{"compound": "Al6Ni3NbTa2", "space_group": "Cm", "system": "V_Al[0] defect (site 4 of 6), calculated in a cell of 36 atoms", "method": "LAK", "electronic density of states near the Fermi level (within about 0.4 eV) [states/eV per atom]": 0.618}